G0W0@ωB97X-D3(BJ)//ωB97X-D3(BJ) run on gaseous Rh(iPr-amd)(C2H4), name: (N,N'-diisopropylacetamidinato)(ethylene)rhodium (remark: not checked against measurements) finished: negative of the energy of occupied level 19 relative to vacuum, counted from the highest, degenerate levels grouped = 15.3 eV, negative of the energy of occupied level 20 relative to vacuum, counted from the highest, degenerate levels grouped = 16.1 eV, negative of the energy of occupied level 21 relative to vacuum, counted from the highest, degenerate levels grouped = 16.6 eV, negative of the energy of occupied level 22 relative to vacuum, counted from the highest, degenerate levels grouped = 17.3 eV, negative of the energy of occupied level 23 relative to vacuum, counted from the highest, degenerate levels grouped = 18.7 eV, negative of the energy of occupied level 24 relative to vacuum, counted from the highest, degenerate levels grouped = 18.9 eV
G0W0@ωB97X-D3(BJ)//ωB97X-D3(BJ) run on gaseous ZrF4(py), name: tetrafluoro(pyridine)zirconium (remark: not checked against measurements) finished: negative of the energy of occupied level 19 relative to vacuum, counted from the highest, degenerate levels grouped = 26.3 eV, negative of the energy of occupied level 20 relative to vacuum, counted from the highest, degenerate levels grouped = 30.3 eV, negative of the energy of occupied level 21 relative to vacuum, counted from the highest, degenerate levels grouped = 34.4 eV, negative of the energy of occupied level 22 relative to vacuum, counted from the highest, degenerate levels grouped = 35.5 eV, negative of the energy of occupied level 23 relative to vacuum, counted from the highest, degenerate levels grouped = 39.5 eV
G0W0@ωB97X-D3(BJ)//ωB97X-D3(BJ) run on gaseous SiF3(acac), name: (acetylacetonato)trifluorosilane finished: negative of the energy of occupied level 19 relative to vacuum, counted from the highest, degenerate levels grouped = 18.6 eV
G0W0@ωB97X-D3(BJ)//ωB97X-D3(BJ) run on gaseous Ti(MeCp)F3, name: trifluoro(methylcyclopentadienyl)titanium (remark: not checked against measurements) finished: negative of the energy of occupied level 19 relative to vacuum, counted from the highest, degenerate levels grouped = 22.2 eV, negative of the energy of occupied level 20 relative to vacuum, counted from the highest, degenerate levels grouped = 23.4 eV, negative of the energy of occupied level 21 relative to vacuum, counted from the highest, degenerate levels grouped = 24.7 eV, negative of the energy of occupied level 22 relative to vacuum, counted from the highest, degenerate levels grouped = 28.0 eV, negative of the energy of occupied level 23 relative to vacuum, counted from the highest, degenerate levels grouped = 35.0 eV
G0W0@ωB97X-D3(BJ)//ωB97X-D3(BJ) run on gaseous IrO2I2, name: diiododioxoiridium (remark: not checked against measurements) finished: negative of the energy of occupied level 19 relative to vacuum, counted from the highest, degenerate levels grouped = 16.1 eV, negative of the energy of occupied level 20 relative to vacuum, counted from the highest, degenerate levels grouped = 21.7 eV, negative of the energy of occupied level 21 relative to vacuum, counted from the highest, degenerate levels grouped = 22.2 eV, negative of the energy of occupied level 22 relative to vacuum, counted from the highest, degenerate levels grouped = 28.8 eV, negative of the energy of occupied level 23 relative to vacuum, counted from the highest, degenerate levels grouped = 29.5 eV, negative of the energy of occupied level 24 relative to vacuum, counted from the highest, degenerate levels grouped = 30.3 eV
G0W0@ωB97X-D3(BJ)//ωB97X-D3(BJ) run on gaseous SeO2Cl, name: chlorodioxoselenium (remark: not checked against measurements) finished: negative of the energy of occupied level 19 relative to vacuum, counted from the highest, degenerate levels grouped = 33.0 eV
G0W0@ωB97X-D3(BJ)//ωB97X-D3(BJ) run on gaseous MoCl3Br2, name: dibromotrichloromolybdenum (remark: not checked against measurements) finished: negative of the energy of occupied level 19 relative to vacuum, counted from the highest, degenerate levels grouped = 25.1 eV, negative of the energy of occupied level 20 relative to vacuum, counted from the highest, degenerate levels grouped = 26.1 eV
G0W0@ωB97X-D3(BJ)//ωB97X-D3(BJ) run on gaseous WOCl4(OMe2), name: tetrachloro(dimethyl ether)oxotungsten (remark: not checked against measurements) finished: negative of the energy of occupied level 19 relative to vacuum, counted from the highest, degenerate levels grouped = 22.4 eV, negative of the energy of occupied level 20 relative to vacuum, counted from the highest, degenerate levels grouped = 24.4 eV, negative of the energy of occupied level 21 relative to vacuum, counted from the highest, degenerate levels grouped = 24.7 eV, negative of the energy of occupied level 22 relative to vacuum, counted from the highest, degenerate levels grouped = 25.3 eV, negative of the energy of occupied level 23 relative to vacuum, counted from the highest, degenerate levels grouped = 29.3 eV, negative of the energy of occupied level 24 relative to vacuum, counted from the highest, degenerate levels grouped = 33.2 eV
G0W0@ωB97X-D3(BJ)//ωB97X-D3(BJ) run on gaseous Rh(acac)(C4H6), name: (acetylacetonato)(butadiene)rhodium (remark: not checked against measurements) finished: negative of the energy of occupied level 19 relative to vacuum, counted from the highest, degenerate levels grouped = 16.2 eV, negative of the energy of occupied level 20 relative to vacuum, counted from the highest, degenerate levels grouped = 17.0 eV, negative of the energy of occupied level 21 relative to vacuum, counted from the highest, degenerate levels grouped = 17.3 eV, negative of the energy of occupied level 22 relative to vacuum, counted from the highest, degenerate levels grouped = 17.9 eV, negative of the energy of occupied level 23 relative to vacuum, counted from the highest, degenerate levels grouped = 19.0 eV, negative of the energy of occupied level 24 relative to vacuum, counted from the highest, degenerate levels grouped = 20.7 eV
G0W0@ωB97X-D3(BJ)//ωB97X-D3(BJ) run on gaseous Rh(acac)(CO), name: (acetylacetonato)(carbonyl)rhodium (remark: not checked against measurements) finished: negative of the energy of occupied level 19 relative to vacuum, counted from the highest, degenerate levels grouped = 18.7 eV, negative of the energy of occupied level 20 relative to vacuum, counted from the highest, degenerate levels grouped = 19.5 eV, negative of the energy of occupied level 21 relative to vacuum, counted from the highest, degenerate levels grouped = 22.7 eV, negative of the energy of occupied level 22 relative to vacuum, counted from the highest, degenerate levels grouped = 24.1 eV, negative of the energy of occupied level 23 relative to vacuum, counted from the highest, degenerate levels grouped = 24.8 eV, negative of the energy of occupied level 24 relative to vacuum, counted from the highest, degenerate levels grouped = 31.7 eV
G0W0@ωB97X-D3(BJ)//ωB97X-D3(BJ) run on gaseous Ru(dmpd)2, name: bis(2,4-dimethylpentadienyl)ruthenium (remark: not checked against measurements) finished: negative of the energy of occupied level 19 relative to vacuum, counted from the highest, degenerate levels grouped = 15.1 eV, negative of the energy of occupied level 20 relative to vacuum, counted from the highest, degenerate levels grouped = 15.9 eV, negative of the energy of occupied level 21 relative to vacuum, counted from the highest, degenerate levels grouped = 16.9 eV, negative of the energy of occupied level 22 relative to vacuum, counted from the highest, degenerate levels grouped = 18.5 eV, negative of the energy of occupied level 23 relative to vacuum, counted from the highest, degenerate levels grouped = 21.6 eV, negative of the energy of occupied level 24 relative to vacuum, counted from the highest, degenerate levels grouped = 22.4 eV
G0W0@ωB97X-D3(BJ)//ωB97X-D3(BJ) run on gaseous IrMeF2, name: difluoro(methyl)iridium (remark: not checked against measurements) finished: negative of the energy of occupied level 19 relative to vacuum, counted from the highest, degenerate levels grouped = 17.7 eV, negative of the energy of occupied level 20 relative to vacuum, counted from the highest, degenerate levels grouped = 23.2 eV, negative of the energy of occupied level 21 relative to vacuum, counted from the highest, degenerate levels grouped = 35.8 eV, negative of the energy of occupied level 22 relative to vacuum, counted from the highest, degenerate levels grouped = 36.6 eV
G0W0@ωB97X-D3(BJ)//ωB97X-D3(BJ) run on gaseous OsCl3, name: osmium trichloride (remark: not checked against measurements) finished: negative of the energy of occupied level 19 relative to vacuum, counted from the highest, degenerate levels grouped = 15.4 eV, negative of the energy of occupied level 20 relative to vacuum, counted from the highest, degenerate levels grouped = 25.2 eV, negative of the energy of occupied level 21 relative to vacuum, counted from the highest, degenerate levels grouped = 25.8 eV
G0W0@ωB97X-D3(BJ)//ωB97X-D3(BJ) run on gaseous CoOBr2, name: dibromooxocobalt (remark: not checked against measurements) finished: negative of the energy of occupied level 19 relative to vacuum, counted from the highest, degenerate levels grouped = 16.1 eV, negative of the energy of occupied level 20 relative to vacuum, counted from the highest, degenerate levels grouped = 16.5 eV, negative of the energy of occupied level 21 relative to vacuum, counted from the highest, degenerate levels grouped = 24.4 eV, negative of the energy of occupied level 22 relative to vacuum, counted from the highest, degenerate levels grouped = 29.0 eV, negative of the energy of occupied level 23 relative to vacuum, counted from the highest, degenerate levels grouped = 30.8 eV
G0W0@ωB97X-D3(BJ)//ωB97X-D3(BJ) run on gaseous Fe(iPr-amd)2, name: bis(N,N'-diisopropylacetamidinato)iron (remark: not checked against measurements) finished: negative of the energy of occupied level 19 relative to vacuum, counted from the highest, degenerate levels grouped = 12.0 eV, negative of the energy of occupied level 20 relative to vacuum, counted from the highest, degenerate levels grouped = 12.0 eV, negative of the energy of occupied level 21 relative to vacuum, counted from the highest, degenerate levels grouped = 12.0 eV, negative of the energy of occupied level 22 relative to vacuum, counted from the highest, degenerate levels grouped = 12.2 eV, negative of the energy of occupied level 23 relative to vacuum, counted from the highest, degenerate levels grouped = 12.3 eV, negative of the energy of occupied level 24 relative to vacuum, counted from the highest, degenerate levels grouped = 12.5 eV
G0W0@ωB97X-D3(BJ)//ωB97X-D3(BJ) run on gaseous Mo(CO)5(NMe3), name: pentacarbonyl(trimethylamine)molybdenum (remark: not checked against measurements) finished: negative of the energy of occupied level 19 relative to vacuum, counted from the highest, degenerate levels grouped = 23.8 eV, negative of the energy of occupied level 20 relative to vacuum, counted from the highest, degenerate levels grouped = 29.6 eV, negative of the energy of occupied level 21 relative to vacuum, counted from the highest, degenerate levels grouped = 33.3 eV, negative of the energy of occupied level 22 relative to vacuum, counted from the highest, degenerate levels grouped = 34.2 eV
G0W0@ωB97X-D3(BJ)//ωB97X-D3(BJ) run on gaseous mmp, name: 1-methoxy-2-methyl-2-propoxyl radical (remark: not checked against measurements) finished: negative of the energy of occupied level 19 relative to vacuum, counted from the highest, degenerate levels grouped = 16.6 eV, negative of the energy of occupied level 20 relative to vacuum, counted from the highest, degenerate levels grouped = 16.8 eV, negative of the energy of occupied level 21 relative to vacuum, counted from the highest, degenerate levels grouped = 18.5 eV, negative of the energy of occupied level 22 relative to vacuum, counted from the highest, degenerate levels grouped = 21.4 eV, negative of the energy of occupied level 23 relative to vacuum, counted from the highest, degenerate levels grouped = 22.8 eV, negative of the energy of occupied level 24 relative to vacuum, counted from the highest, degenerate levels grouped = 23.4 eV
G0W0@ωB97X-D3(BJ)//ωB97X-D3(BJ) run on gaseous Ta(iPr)Cl4, name: tetrachloro(isopropyl)tantalum (remark: not checked against measurements) finished: negative of the energy of occupied level 19 relative to vacuum, counted from the highest, degenerate levels grouped = 24.9 eV, negative of the energy of occupied level 20 relative to vacuum, counted from the highest, degenerate levels grouped = 25.0 eV, negative of the energy of occupied level 21 relative to vacuum, counted from the highest, degenerate levels grouped = 25.4 eV